Computed values

pair of neutral N and Zn atoms in vacuum, lowest-lying state found, measured from the free-atom dissociation limit / scalar-relativistic r2SCAN (remark: not checked against measurements) / V(r = 0.9 Å): 47.54 eV / V(r = 1 Å): 29.38 eV / V(r = 1.1 Å): 17.67 eV / V(r = 1.2 Å): 10.27 eV / V(r = 1.3 Å): 5.715 eV / V(r = 1.4 Å): 2.993 eV
hydroxylated monoclinic HfO2(-111) surface (2.3 terminal OH/nm², 2.3 bridging OH/nm²), surface O atom (bonded to 3 Hf, and to Hf of the adsorbate; 1.0 Å below the adsorbate-free surface's top heavy atom) beside the adsorbed product of the step O-H* + O-Hf(OMe)3* → (O)2Hf(OMe)2* + MeOH (earlier: Hf(OMe)4 monomer binds at O-H and loses OMe as MeOH), adsorbate coverage of 0.76 per nm² / PBEsol ΔSCF on r2SCAN+rVV10 geometries (remark: its lab check passed, but had no case like this; the product may have lower forms) / O 1s binding energy (referenced to the vacuum level of the adsorbate-free surface, calibrated to one measured line): 535.53 eV / XPS chemical shift of O 1s from the substrate component: 0.18 eV
activated complex of the gas-phase reaction in which SiH2Cl2 silylates GaF3 to yield Ga(SiHCl2)F2 and HF, along the singlet reaction coordinate / ωB97X-D3(BJ) / length of the breaking Ga–F bond: 1.92 Å / Mayer bond order (MBO) of the Ga–F bond being broken: 0.57 / length of the breaking H–Si bond: 1.87 Å / Mayer bond order (MBO) of the H–Si bond being broken: 0.39 / interatomic distance R(Ga-Si) of the incipient bond: 2.62 Å / Mayer bond order of the developing gallium–silicon bond: 0.49
w-AlN, interstitial Ca atom (Ca(i)), in the most stable geometry along its diffusion pathway / DFT (r2SCAN) (remark: not checked against measurements) / min eig(Pij), elastic dipole tensor, q = +2, EF − E_VBM = 0 (positive for expansion): 16.2 eV / intermediate principal double-force moment of the defect (elastic dipole, positive = expansive), charge +2, Fermi level at the top of the valence band: 17.7 eV / largest principal value of the elastic dipole tensor in charge state +2 with the Fermi level at the VBM (positive for lattice expansion): 41.0 eV
gaseous GaH3(NHMe2), name: (dimethylamine)trihydridogallium / binary-encounter-Bethe (BEB) theory on Hartree-Fock orbitals with an ωB97M-V threshold (remark: not checked against measurements) / maximum total electron ionization cross section σ_max: 12.1 Å² / energy of the electron-impact ionisation cross-section maximum: 74 eV
reaction SiHN(C(CH3)(NCH(CH3)2))(CH(CH3)2)* → iPr-amd* + SiH* on Ni/Si-terminated NiSi(010) (axes b < a < c), iPr-amd: N,N'-diisopropylacetamidinate / harmonic transition-state theory on rev-vdW-DF2 (remark: this method missed its lab check on barriers) / 200 °C forward rate constant, log10(k/s⁻¹): 11.2 / 300 °C forward rate constant, log10(k/s⁻¹): 11.5 / 400 °C forward rate constant, log10(k/s⁻¹): 11.8 / log10 of the site-normalized backward rate constant in s⁻¹ at unit coverages, 300 °C: 5.1
α-Al2O3(0001) (initially bare) after replacement of 5.1 O/nm² with 2 Cl per O, removal of one surface atom as AlCl3(g), in-plane supercell area: 1.37 nm2 / RPBE//r2SCAN+rVV10 (remark: not checked against measurements; a rebuilt layer, which a real surface needn't reach; an upper bound) / removal energy at the easiest site found, with any ligands taken from the surface: 0.11 eV
amorphous mixed oxide of indium, gallium and zinc in the atomic proportions 5:1:3, O atom (bonded to 2 In and 1 Zn; 2.60 Å from the defect) at an O vacancy (charge +2; the missing O was bonded to 4 In; nearest metals In at 2.2 Å, In at 2.4 Å, In at 2.4 Å, In at 2.4 Å and Zn at 3.6 Å) / HSE06 on r2SCAN geometries (remark: such values missed their lab check; a learned potential made the glass) / ¹⁷O quadrupolar coupling constant C_Q: 5.22 MHz
low-cristobalite SiO2(101) (NH2 coverage: 4.9 nm⁻²), band of the C-H stretch of CH2 bonded to C and N (mixed with the antisymmetric C-H stretch of CH3 bonded to C; the higher in wavenumber of 2 such; one mode per cell) at the reacting site after the step N-H* + Hf(NEtMe)4 → N-Hf(NEtMe)3* + HNEtMe, slab model with a cell area of 1.6 nm² / rev-vdW-DF2 (remark: such values missed their lab check in r2SCAN+rVV10; one of several forms of this termination; the product may have lower forms) / vibrational frequency in the harmonic approximation: 2997 cm-1
amorphous Si44O66 cell representing SiOₓ at x = 1.5, one H2O molecule, min.-energy site, 1 cell, d(center–nearest atom) = 2.78 Å in pristine glass, min. contact d(H···O) = 2.02 Å / r2SCAN on r2SCAN+rVV10 geometries (remark: not checked against measurements; the glass is a bond-switching model) / gas insertion energy E_ins (w.r.t. the free gas, negative for binding): -0.44 eV
organosilicate glass (SiCOH) with one methyl group to three Si (modelled as Si30C10O55H30), reaction Si-O + H2 → Si-H + H-O of one molecule with one Si-O bond, at one 1.61 Å bond picked as typical, with the attacked Si bonded to 4 O, and the leaving O to 2 Si at an angle of 132° to the bond / r2SCAN+rVV10 (remark: the glass is a bond-switching model) / zero-point correction ΔE_ZPE for the intact molecule adjacent to the bond before reaction (vs. isolated molecule and pristine glass): 0.04 eV / zero-point vibrational energy (ZPVE) correction to the saddle-point energy relative to the free molecule and the gas-free glass: 0.14 eV / zero-point vibrational energy correction to the reaction energy (isolated molecule and bare glass as reactants): 0.26 eV
hydroxylated monoclinic ZrO2(-111) facet bearing 4.5 bridging OH groups per square nanometer, reaction [C4H10O3P]H* + Ru(EtCp)2 → [C4H10O3P]Ru(EtCp)* + EtCpH (Ru(EtCp)2 = bis(ethylcyclopentadienyl)ruthenium) at a full inhibitor layer of butylphosphonic acid (bound by BuPO3H2 + OH* → PC4H10O3* + H2O; 4.5 per nm²), 10 Pa gas pressure, 1.33 nm² cell / transition-state theory on r2SCAN+rVV10 (remark: not checked against measurements; the reference layer relaxed to a lower form; with estimated vibrations) / log10 of the net turnover frequency in s⁻¹ at 150 °C, neglecting competing reactions: -28.4 / log10 of the net turnover frequency in s⁻¹ at 250 °C, neglecting competing reactions: -23.3 / log10 of the net turnover frequency in s⁻¹ at 350 °C, neglecting competing reactions: -19.9
H_O (one H on an O site) in amorphous In-Ga-Zn oxide with In:Ga:Zn = 2:1:2, mean value over the sites / HSE06 (relaxed in HSE06) (remark: a learned potential made the glass; not checked against measurements) / minimum single-hop migration barrier of H among metal sites, q = +1: 1.74 eV
diamond cubic Si [Fd-3m, cubic], F-C pair (F(i)–C(Si)), charge +1, C1 but nearly Cs symmetry, local vibrational mode: the 3rd highest of 4, mainly a stretch of Si-F / DFT (r2SCAN) / change in harmonic wavenumber when the defect's carbon-12 atom is replaced by carbon-13: -2.2 cm-1 / harmonic frequency shift on substituting ³⁰Si for ²⁸Si at a neighboring site 1.73 Å from the defect F atom: -4.3 cm-1
α-AlF3(01-12) + 1 AlF3, ligand transfer F* + SiHCl(CH3)2 → Cl* + SiHF(CH3)2, which hands Cl to the added Al atom (originally bonded to 5 F), in-plane supercell area: 1.92 nm2 / RPBE//r2SCAN+rVV10 (remark: r2SCAN+rVV10 missed its lab check on barriers) / energy barrier from the adsorbed state: 1.35 eV / TS energy relative to separated reactants: 1.27 eV / reverse barrier from the adsorbed products: 0.26 eV
HfCp2Cl2 adsorbed on TiN(111), with a full layer of NH in the places of the next N, undissociated, 1.08 molecules/nm² / r2SCAN+rVV10 (remark: an idealized termination) / substrate deformation energy E_def,sub: 0.06 eV / adsorbate strain energy (distortion/interaction analysis): 0.01 eV / adsorbate-surface interaction energy relative to the deformed fragments: -0.86 eV / nonlocal correlation contribution to the adsorption energy (dispersion): -0.60 eV
gas-phase dissociative ionization e⁻ + MoCpF → MoF + Cp⁺ + 2 e⁻ / B2GP-PLYP-D3(BJ)//ωB97X-D3(BJ) (remark: not checked against measurements) / thermochemical threshold at 0 K: 12.46 eV
clean Co(0001) surface, reaction BuSH → SBu* + H* (by S-H scission; BuSH = butanethiol), 0.84 nm² periodic slab model / r2SCAN+rVV10 (remark: this method missed its lab check on barriers) / reaction barrier from the adsorbed state: 0.26 eV / TS energy relative to separated reactants: -1.35 eV
amorphous mixed oxide of indium, gallium and zinc in the atomic proportions 5:1:6, O atom (bonded to 2 In and 2 Zn at 2.01 to 2.13 Å), undefected host, quenched structure no. 1 / HSE06 on r2SCAN geometries (remark: such values missed their lab check; a learned potential made the glass; the sign means little, as η is near 1) / ¹⁷O quadrupolar coupling constant C_Q: 3.11 MHz
adsorbed F atom on Si-terminated t-MoSi2(112) / rev-vdW-DF2 (remark: this method missed its lab check) / E_ads (negative if bound): -5.61 eV / formation energy relative to HF(g) and H2(g): -1.72 eV
cleavage of the Ti–O bond by H3PO4 in water for the Ti(OH)3-OTi(OH)3 cluster model of TiO2, with 3 extra explicit water molecules and 1 M etchant, route where the new group first attaches to the metal / ωB97M-V/SMD//B3LYP-D4 (remark: this method missed its lab check; in ωB97M-V/SMD it lies below a neighboring minimum, so is no barrier from that side; includes the metal's uptake of water; the metal may hold too few waters; forms with a further bridge, which can be much lower, were left out) / ΔG(isolated reactants → Ti–O cleavage TS4) at 25 °C: 10.3 kJ mol⁻¹
Cr adatom on freestanding 1H-MoS2 (monolayer) with one Mo atom substituted by Re / rev-vdW-DF2 on r2SCAN+rVV10 geometries (remark: the same calculation in r2SCAN+rVV10 missed its lab check) / binding energy at the most stable site, relative to the free atom (positive = bound): 1.50 eV / energy at the most stable site relative to an adatom on the pristine sheet: -0.12 eV
amorphous InGaZnO4 quenched at 270 K/ps, O atom (neighbours Ga at 1.88 Å (which has 4 O), In at 2.18 Å (6 O), In at 2.26 Å (5 O), In at 2.29 Å (5 O); 2.72 Å from the defect) at an O vacancy (charge 0; the missing O was bonded to 2 In and 2 Zn; nearest metals Zn at 1.5 Å, Zn at 1.9 Å, In at 1.9 Å, In at 2.4 Å and Ga at 3.5 Å), spectrum broadened by 1 eV, photon energies calibrated using the experimental ZnO peak / r2SCAN with a full core hole (remark: not checked against measurements; a learned potential made the glass) / O K-edge absorption intensity at the top of peak 1 of 2 (as a cross section): 1.05 Mb / σ_abs at O K-edge peak 2 of 2: 1.09 Mb
Pca2_1 Hf0.5Zr0.5O2(001) ferroelectric capacitor with Si-terminated CoSi2(001) electrodes under short-circuit boundary conditions, film: 6 cation layers of ordered alloy, electrodes: fluorite-type CoSi2 strained to film, model: abrupt and single-domain, polarization reference: cubic fluorite / PBEsol with a finer k-mesh on r2SCAN+rVV10 geometries (remark: the same calculation in HSE06 missed its lab check; the electrode is strained by up to 5.1%; the film is so thin that its interfaces distort its middle) / electron barrier Φe at the interface with negative bound polarization charge: 1.28 eV / electron barrier height for polarization directed toward the interface: 1.23 eV / hole barrier Φh at the interface with negative bound polarization charge: 2.80 eV / hole Schottky barrier height with polarization pointing toward the interface: 2.85 eV